DFT results

Q: What does DFT (PBEsol) give for a (1 0 7)-oriented surface of NbP (niobium monophosphide) (I41md)?
A: The specific surface energy is 2.6 J/m2.

Task: estimate the r2SCAN meta-GGA result for the (110) surface of Pd2Sb (I4/mmm).
Answer: specific surface energy 0.7 J/m2

Q: What does r²SCAN+rVV10 give for the (0001) surface of HfSe (P-6m2)?
A: The specific surface energy is 1.7 J/m2.

Task: estimate the r2SCAN meta-GGA result for a (0 1 1)-oriented surface of Sr-Zn-Al compound Sr2Zn2Al (Immm).
Answer: specific surface energy 0.6 J/m2